Computed values

Ru$_{3}$CoNiSi$_{5}$ (No. 99), at a pressure of 8 GPa
functional: DFT (r2SCAN)
DOS within ~0.2 eV of E$_{F}$: 0.269 states/eV per atom